Calculated properties

1. arsenopyrite FeAsS, (001) surface, thickness t = 10.5 Å: PW91 (remark: doubtful) WF 4.59 eV
2. Ge2PbC3, In substituting for Ge (4-fold site) in a sheet, under +1.2% of biaxial strain in its plane, 12.5% In: GGA-PBEsol (remark: doubtful) WF 4.05 eV